DFT results

## SiH₄ adsorbate on PtSi(011) with Si termination, indexed with axes b < a < c
optB88-vdW//rev-vdW-DF2 results
remark: the same calculation in rev-vdW-DF2 missed its lab check on binding energies
harmonic Gibbs free energy of adsorption at 10 Pa and 200 °C: 0.65 eV
harmonic Gibbs free energy of adsorption at 10 Pa and 300 °C: 0.83 eV
harmonic Gibbs free energy of adsorption at 10 Pa and 400 °C: 1.01 eV

## Zn(C₂H₅)F on Rh(111)
RPBE//rev-vdW-DF2 results
remark: the same calculation in rev-vdW-DF2 missed its lab check on binding energies; some starts fell apart, so it may be short-lived
harmonic Gibbs free energy of adsorption at 10 Pa and 200 °C: 0.86 eV
harmonic Gibbs free energy of adsorption at 10 Pa and 300 °C: 1.10 eV
harmonic Gibbs free energy of adsorption at 10 Pa and 400 °C: 1.34 eV

## Al(CH3)Cl2 adsorbed on Al/Sc-terminated Al3Sc(111)
RPBE//rev-vdW-DF2 results
remark: the same calculation in rev-vdW-DF2 missed its lab check on binding energies
harmonic Gibbs free energy of adsorption at 10 Pa and 200 °C: 0.49 eV
harmonic Gibbs free energy of adsorption at 10 Pa and 300 °C: 0.74 eV
harmonic Gibbs free energy of adsorption at 10 Pa and 400 °C: 0.99 eV

## SiBr₂ on Si-terminated h-MoSi₂(101̄1)
optB88-vdW//rev-vdW-DF2 results
remark: the same calculation in rev-vdW-DF2 missed its lab check on binding energies; some starts fell apart, so it may be short-lived
harmonic Gibbs free energy of adsorption at 10 Pa and 200 °C: -1.08 eV
harmonic Gibbs free energy of adsorption at 10 Pa and 300 °C: -0.82 eV
harmonic Gibbs free energy of adsorption at 10 Pa and 400 °C: -0.56 eV

## CH₃CH(CH₃)NCCH₂ surface species on a NiSi₂(111) slab with silicon termination
optB88-vdW//rev-vdW-DF2 results
remark: the same calculation in rev-vdW-DF2 missed its lab check on binding energies
harmonic Gibbs free energy of adsorption at 10 Pa and 200 °C: -0.73 eV
harmonic Gibbs free energy of adsorption at 10 Pa and 300 °C: -0.42 eV
harmonic Gibbs free energy of adsorption at 10 Pa and 400 °C: -0.11 eV

## CH₃I on W(110)
RPBE//rev-vdW-DF2 results
remark: the same calculation in rev-vdW-DF2 missed its lab check on binding energies
harmonic Gibbs free energy of adsorption at 10 Pa and 200 °C: 0.60 eV
harmonic Gibbs free energy of adsorption at 10 Pa and 300 °C: 0.82 eV
harmonic Gibbs free energy of adsorption at 10 Pa and 400 °C: 1.04 eV

## MoCp(CO)2(NO) adsorbed on Mo(321)
optB88-vdW//rev-vdW-DF2 results
remark: the same calculation in rev-vdW-DF2 missed its lab check on binding energies
harmonic Gibbs free energy of adsorption at 10 Pa and 200 °C: -4.49 eV
harmonic Gibbs free energy of adsorption at 10 Pa and 300 °C: -4.14 eV
harmonic Gibbs free energy of adsorption at 10 Pa and 400 °C: -3.79 eV

## Al(acac)I2 adsorbed on Al/Rh-terminated RhAl(110), acac: acetylacetonate
RPBE//rev-vdW-DF2 results
remark: the same calculation in rev-vdW-DF2 missed its lab check on binding energies; an adsorbate has partly split; some starts fell apart, so it may be short-lived
harmonic Gibbs free energy of adsorption at 10 Pa and 200 °C: -0.05 eV
harmonic Gibbs free energy of adsorption at 10 Pa and 300 °C: 0.24 eV
harmonic Gibbs free energy of adsorption at 10 Pa and 400 °C: 0.52 eV

## Ru(chd)(CO)3 adsorbed on Ru(0001), chd: 1,3-cyclohexadiene
RPBE//rev-vdW-DF2 results
remark: the same calculation in rev-vdW-DF2 missed its lab check on binding energies
harmonic Gibbs free energy of adsorption at 10 Pa and 200 °C: 0.40 eV
harmonic Gibbs free energy of adsorption at 10 Pa and 300 °C: 0.74 eV
harmonic Gibbs free energy of adsorption at 10 Pa and 400 °C: 1.08 eV

## NHNH_ad on N-term. ε-TaN(101̄1)
optB88-vdW//rev-vdW-DF2 results
remark: the same calculation in rev-vdW-DF2 missed its lab check on binding energies
harmonic Gibbs free energy of adsorption at 10 Pa and 200 °C: -3.21 eV
harmonic Gibbs free energy of adsorption at 10 Pa and 300 °C: -2.94 eV
harmonic Gibbs free energy of adsorption at 10 Pa and 400 °C: -2.68 eV

## CH₃C(CH₃)O/TiN(100) with mixed N/Ti termination
rev-vdW-DF2 results
remark: this method missed its lab check on binding energies
harmonic Gibbs free energy of adsorption at 10 Pa and 200 °C: 0.44 eV
harmonic Gibbs free energy of adsorption at 10 Pa and 300 °C: 0.72 eV
harmonic Gibbs free energy of adsorption at 10 Pa and 400 °C: 1.01 eV

## SiCl₃N(C(CH₃)(NCH₃))(CH₃) fragment on Ni–Si-terminated NiSi (111)
optB88-vdW//rev-vdW-DF2 results
remark: the same calculation in rev-vdW-DF2 missed its lab check on binding energies; a lower, chelated state may have been missed
harmonic Gibbs free energy of adsorption at 10 Pa and 200 °C: 0.26 eV
harmonic Gibbs free energy of adsorption at 10 Pa and 300 °C: 0.60 eV
harmonic Gibbs free energy of adsorption at 10 Pa and 400 °C: 0.93 eV

## AlBr₂Cl adsorbed on Al-terminated γ-TiAl(110)
RPBE//rev-vdW-DF2 results
remark: the same calculation in rev-vdW-DF2 missed its lab check on binding energies
harmonic Gibbs free energy of adsorption at 10 Pa and 200 °C: 0.09 eV
harmonic Gibbs free energy of adsorption at 10 Pa and 300 °C: 0.35 eV
harmonic Gibbs free energy of adsorption at 10 Pa and 400 °C: 0.61 eV

## CH₃OH/RhSi(011) (MnP-type, Si-terminated, axes b < a < c)
r2SCAN+rVV10//rev-vdW-DF2 results
remark: the same calculation in rev-vdW-DF2 missed its lab check on binding energies
harmonic Gibbs free energy of adsorption at 10 Pa and 200 °C: 0.16 eV
harmonic Gibbs free energy of adsorption at 10 Pa and 300 °C: 0.40 eV
harmonic Gibbs free energy of adsorption at 10 Pa and 400 °C: 0.63 eV

## CH3 adsorbed on Si-terminated ZrSi2(021) (axes c < a < b)
rev-vdW-DF2 results
remark: this method missed its lab check on binding energies
harmonic Gibbs free energy of adsorption at 10 Pa and 200 °C: -1.56 eV
harmonic Gibbs free energy of adsorption at 10 Pa and 300 °C: -1.32 eV
harmonic Gibbs free energy of adsorption at 10 Pa and 400 °C: -1.08 eV

## Al(hfac)(CH3)2 adsorbed on Cu(111), hfac: hexafluoroacetylacetonate
rev-vdW-DF2 results
remark: this method missed its lab check on binding energies
harmonic Gibbs free energy of adsorption at 10 Pa and 200 °C: 0.76 eV
harmonic Gibbs free energy of adsorption at 10 Pa and 300 °C: 1.03 eV
harmonic Gibbs free energy of adsorption at 10 Pa and 400 °C: 1.30 eV